[DFT-r2SCAN] Ca2DyPd3 (Cmmm) (remark: 4f moments left out): magnetic moment per atom = 0.00 Bohr magnetons per atom
[DFT-r2SCAN] LaAuO₂ (P6₃/mmc): formation energy = -2.38 eV atom⁻¹
[DFT-r2SCAN] Hf2NbSi2 (P4/mbm): magnetic moment per atom = 0.00 Bohr magnetons per atom
[DFT-r2SCAN] V₃C₂ (Cmcm): mean atomic volume = 9.7 Å³ per atom
[DFT-r2SCAN] PrMgRh (Pnma): formation energy = -0.59 eV atom⁻¹
[r2SCAN+rVV10] Cu₂Ni₃Se₈ (C2/m): bulk modulus = 80 GPa
[r2SCAN+rVV10, against HSE06's band edges] Sn₂O₃ (P2₁/c), interstitial hydrogen atom: donor energy level below the bottom of the conduction band = 0.56 eV, acceptor level above the VBM = 2.00 eV, distance of the deepest charge transition level from the closer band edge = 0.56 eV, H⁺ interstitial formation energy at the valence band edge = -0.29 eV
[DFT-r2SCAN] WBe8Ge4Si3P16 (I-4): density = 3.37 g/cm3, ΔE vs. competing phases = 75 meV atom⁻¹, cohesive energy (E_coh) = 4.13 eV atom⁻¹
[DFT-r2SCAN] YAl3N4 (Cm): G-modulus = 64 GPa, modulus of elasticity = 171 GPa
[DFT-r2SCAN] SrSc₂O₄ (Pnma): ε∞ (r2SCAN) = 4.19
[r2SCAN+rVV10] TaCuGe₂ (P4/nmm): density = 10.85 g/cm3, ΔE vs. competing phases = 11 meV atom⁻¹, cohesive energy (E_coh) = 5.33 eV atom⁻¹, total DOS at the Fermi energy = 0.23 per eV per atom
[DFT-r2SCAN] CeIr₂B (P6₂22), (202̄1)-oriented surface: surface energy = 1.64 J m⁻²
[DFT-r2SCAN] Mn2ScO5 (Cmcm): mean atomic volume = 11.4 Å³ per atom
[DFT-r2SCAN] ScCoNiSn (F4̄3m): bulk modulus = 133 GPa
[DFT-r2SCAN] chalcopyrite InGaSb₂: density = 5.58 g/cm3, ΔE vs. competing phases = 7 meV atom⁻¹, cohesive energy (E_coh) = 2.82 eV atom⁻¹
[r2SCAN+rVV10] Mg₄NiRh (I422): bulk modulus = 71 GPa